First-principles data

[r2SCAN+rVV10] amorphous sp²-bonded BN, one Ar atom, at one cell's lowest site, centred 3.15 Å from the nearest atom of the undisturbed glass, closest contact Ar to B 3.16 Å (remark: not checked against measurements; the glass is a bond-switching model): dissolution energy (referenced to the free gas, negative if favorable) = -0.28 eV, vibrational zero-point contribution to the solution energy E_sol = 0.01 eV
[rev-vdW-DF2 on r2SCAN+rVV10 geometries] amorphous SiOCN with 11% H (modelled as Si40O40N18C10H14), one H2 molecule, at one cell's lowest site, centred 2.63 Å from the nearest atom of the undisturbed glass, closest contact H to H 2.58 Å (remark: not checked against measurements; the glass is a bond-switching model): dissolution energy (referenced to the free gas, negative if favorable) = -0.15 eV
[optB86b-vdW on r2SCAN geometries] dimolybdenum nitride (I41/amd), point defect Ta_{Mo}, chemical potentials bounded by the elemental phases or spontaneous vacancy formation, competing compounds not considered (remark: not checked against measurements; the host's order may not be its lowest; the perfect host can distort, which makes this less sure): defect formation energy of dissolved Ta, Mo-rich chemical potentials, bulk Ta reference = -1.40 eV, defect formation energy of dissolved Ta, N-rich chemical potentials, bulk Ta reference = -1.66 eV
[PBEsol on r2SCAN geometries] scandium trialuminide (Pm-3m), point defect Zn_{Sc}, chemical potentials bounded by the elemental phases or spontaneous vacancy formation, competing compounds not considered (remark: not checked against measurements): defect formation energy of dissolved Zn, Al-rich chemical potentials, bulk Zn reference = 0.85 eV, defect formation energy of dissolved Zn, Sc-rich chemical potentials, bulk Zn reference = 2.75 eV
[r2SCAN meta-GGA] tungsten mononitride (Pm-3m), point defect Ti_{W}, chemical potentials bounded by the elemental phases or spontaneous vacancy formation, competing compounds not considered (remark: not checked against measurements): defect formation energy of dissolved Ti, W-rich chemical potentials, bulk Ti reference = -1.51 eV, defect formation energy of dissolved Ti, N-rich chemical potentials, bulk Ti reference = -2.47 eV
[optB86b-vdW on r2SCAN geometries] moly disilicide (I4/mmm), point defect Ta_{Si} (remark: not checked against measurements; may not be converged with the cell's size): heat of solution of tantalum (references: bulk Ta and bulk Si) = 2.24 eV
[PBE0-D3(BJ) on r2SCAN+rVV10 geometries] bond-switching model of amorphous SiO2 at normal density, one N2 molecule, lowest-energy site in one cell, centered 2.82 Å from the nearest atom of the pristine glass, shortest contact N–O 2.89 Å (remark: not checked against measurements; the glass is a bond-switching model): dissolution energy (referenced to the free gas, negative if favorable) = -0.23 eV
[PBEsol on rescaled r2SCAN geometries] cobalt monosilicide (P213), F bound to the Si vacancy, F coordination: 6 Co + 3 Si, incl. E_f of the Si vacancy, μ_F from F2(g), μ_Si from elemental Si (remark: not checked against measurements): dissolution energy neglecting zero-point vibrations = 2.54 eV, E_sol incl. r2SCAN ZPE = 2.55 eV
[DD-PBE0 on r2SCAN geometries] interstitial Zn atom in normal-density a-SiO2 generated by bond switching, charge state 0, ground-state site in each structural model, averaged over models (remark: not checked against measurements; the glass is a bond-switching model): E_sol vs. isolated Zn atom = 0.12 eV
[RPBE on r2SCAN geometries] copper dialuminide (I4/mcm), point defect Pd_{Cu} (remark: not checked against measurements): heat of solution of palladium (references: bulk Pd and bulk Cu) = -1.11 eV
[rev-vdW-DF2 on r2SCAN+rVV10 geometries] porous OSG low-k dielectric (SiCOH) with Si:CH3 = 3:2 (represented by Si27C18O45H54), one Ne atom, lowest-energy site in one cell, centered 2.82 Å from the nearest atom of the pristine glass, shortest contact Ne–H 2.83 Å (remark: not checked against measurements; the glass is a bond-switching model): dissolution energy (referenced to the free gas, negative if favorable) = -0.08 eV
[r2SCAN+rVV10 on rescaled r2SCAN geometries] tantalum monocarbide (Fm-3m), F bound to the Ta vacancy, F next to 5 Ta and 7 C, host C displaced off the lattice sites, including the vacancy's formation, F taken from HF with release of H2, removed Ta referred to the pure element (remark: not checked against measurements): dissolution energy neglecting zero-point vibrations = 6.02 eV, E_sol incl. r2SCAN ZPE = 5.94 eV
[HSE06 on r2SCAN geometries] interstitial Zn atom in OSG (SiCOH) with two methyl groups per three Si atoms, charge state q = +1, electron chemical potential at midgap, average over the cells' most stable sites (remark: not checked against measurements; the glass is a bond-switching model): E_sol vs. isolated Zn atom = 1.10 eV
[r2SCAN on rescaled RPBE geometries] nickel (Fm-3m), one fluorine atom captured by a single vacancy, ferromagnetic, F with 9 Ni neighbors, vacancy formation included, F referenced to gas-phase F2 (remark: not checked against measurements; this functional tends to overestimate metals' moments): dissolution energy neglecting zero-point vibrations = 0.24 eV, E_sol incl. RPBE ZPE = 0.23 eV
[PBEsol on r2SCAN geometries] Ni_i in amorphous Al2O3, charge state q = +2, electron chemical potential at midgap, average over the cells' most stable sites (remark: not checked against measurements; a learned potential made the glass; the glass settled further in some cells; this method may prefer other sites): solution energy referenced to bulk Ni = 2.27 eV, E_sol vs. isolated Ni atom = -3.19 eV
[optB86b-vdW on r2SCAN geometries] C1 N1 Ti2 (I41/amd), point defect Ru_{i}, atomically ordered alloy (remark: not checked against measurements): solution energy of Ru relative to bulk Ru = 8.81 eV
[PBEsol on r2SCAN geometries] Tl_i in amorphous InGaZnO4, charge state q = +1, electron chemical potential at midgap, average over the cells' most stable sites (remark: not checked against measurements; a learned potential made the glass; charge or spin leaves the guest in some cells; this method may prefer other sites): solution energy referenced to bulk Tl = -1.28 eV, E_sol vs. isolated Tl atom = -3.66 eV
[DD-PBE0 on r2SCAN geometries] Bi_i in amorphous Al2O3, charge state q = -1, electron chemical potential at midgap, average over the cells' most stable sites (remark: not checked against measurements; a learned potential made the glass): E_sol vs. isolated Bi atom = 2.74 eV
[r2SCAN on r2SCAN+rVV10 geometries] OSG network (SiCOH) of composition Si30C10O55H30 with a third as many CH3 groups as silicon atoms, one H2 molecule, lowest-energy site in one cell, centered 2.77 Å from the nearest atom of the pristine glass, shortest H–H contact 2.82 Å (remark: not checked against measurements; the glass is a bond-switching model): dissolution energy (referenced to the free gas, negative if favorable) = -0.04 eV
[optB86b-vdW on r2SCAN geometries] tungsten monocarbide (P-6m2), point defect Si_{C}, chemical potentials bounded by the elemental phases or spontaneous vacancy formation, competing compounds not considered (remark: not checked against measurements): defect formation energy of dissolved Si, W-rich chemical potentials, bulk Si reference = 3.02 eV, defect formation energy of dissolved Si, C-rich chemical potentials, bulk Si reference = 3.51 eV
[r2SCAN+rVV10] amorphous H12Si108 (a-Si:H, 10 at.% H), one CO2 molecule, lowest-energy site in one cell, centered 2.11 Å from the nearest atom of the pristine glass, shortest contact O–H 2.26 Å (remark: not checked against measurements; a learned potential made the glass; for the intact gas, which may also react with the glass): dissolution energy (referenced to the free gas, negative if favorable) = 0.09 eV, vibrational zero-point contribution to the solution energy E_sol = 0.03 eV
[r2SCAN+rVV10] organosilicate glass (SiCOH) with 25% of its bridges as Si-CH2-Si (Si32C16O48H32 model), one Cl2 molecule, lowest-energy site in one cell, centered 2.85 Å from the nearest atom of the pristine glass, shortest contact Cl–H 2.42 Å (remark: not checked against measurements; the glass is a bond-switching model; for the intact gas, which may also react with the glass): dissolution energy (referenced to the free gas, negative if favorable) = -0.53 eV, vibrational zero-point contribution to the solution energy E_sol = 0.02 eV
[r2SCAN meta-GGA] TaN (P-6m2), Ru on N's site, rich limits set by the pure elements or spontaneous vacancies, ignoring other compounds (remark: not checked against measurements; may not be converged with the cell's size): defect formation energy of dissolved Ru, Ta-rich chemical potentials, bulk Ru reference = 8.45 eV, defect formation energy of dissolved Ru, N-rich chemical potentials, bulk Ru reference = 11.10 eV
[PBE0-D3(BJ) on r2SCAN+rVV10 geometries] a-SiCN:H with 39 at.% H (modeled as Si36N22C28H54), one H2O molecule, lowest-energy site in one cell, centered 2.33 Å from the nearest atom of the pristine glass, shortest contact H–N 1.98 Å (remark: not checked against measurements; the glass is a bond-switching model; for the intact gas, which may also react with the glass): dissolution energy (referenced to the free gas, negative if favorable) = -0.53 eV
[r2SCAN+rVV10 on r2SCAN geometries] In_i in amorphous Ta2O5, charge state q = +1, electron chemical potential at midgap, average over the cells' most stable sites (remark: not checked against measurements; a learned potential made the glass): solution energy referenced to bulk In = -0.76 eV, E_sol vs. isolated In atom = -3.40 eV
[PBEsol on r2SCAN geometries] an extra Zn atom in organosilicate glass (SiCOH) with one methyl group to each Si, charge 0, mean over cells' lowest sites (remark: not checked against measurements; the glass is a bond-switching model): solution energy referenced to bulk Zn = 1.51 eV, E_sol vs. isolated Zn atom = -0.07 eV
[r2SCAN meta-GGA] ruthenium monosilicide (Pm-3m), S bound to the Si vacancy, S with 8 Ru and 5 Si neighbors, incl. vacancy formation, μ_S from H2S with H2 released, μ_Si from pure Si (remark: not checked against measurements): dissolution energy neglecting zero-point vibrations = 2.85 eV, dissolution energy including zero-point vibrational energy = 2.75 eV
[r2SCAN+rVV10 on rescaled r2SCAN geometries] platinum (Fm-3m), one oxygen atom captured by a single vacancy, relative to the vacancy-free host, O adjacent to 3 Pt, H2O as O source and H2 as by-product (remark: not checked against measurements; run without spin, though r2SCAN would give the crystal moments): dissolution energy neglecting zero-point vibrations = 3.59 eV, E_sol incl. r2SCAN ZPE = 3.38 eV
[DD-PBE0 on r2SCAN geometries] interstitial Rb in a-SiN:H with 20 at.% H, charge state q = +1, electron chemical potential at midgap, average over the cells' most stable sites (remark: not checked against measurements; the glass is a bond-switching model; the guest binds to a flaw of the glass in some cells): E_sol vs. isolated Rb atom = -1.63 eV
[PBEsol on r2SCAN geometries] N6 Ta5 (P63/mcm), point defect Cu_{N} (remark: not checked against measurements): dissolution energy of Cu with bulk Cu and N2 as reference states = 3.74 eV
[r2SCAN+rVV10 on rescaled r2SCAN geometries] molybdenum (Im-3m), one bromine atom captured by a single vacancy, relative to the vacancy-free host, Br adjacent to 14 Mo, HBr as Br source and H2 as by-product (remark: not checked against measurements): dissolution energy neglecting zero-point vibrations = 3.81 eV, E_sol incl. r2SCAN ZPE = 3.80 eV
[PBEsol on r2SCAN geometries] Mo_i in amorphous Si2N2O, charge state q = +2, electron chemical potential at midgap, average over the cells' most stable sites (remark: not checked against measurements; a learned potential made the glass; the guest binds to a flaw of the glass in some cells; this method may prefer other sites): solution energy referenced to bulk Mo = 4.62 eV, E_sol vs. isolated Mo atom = -2.50 eV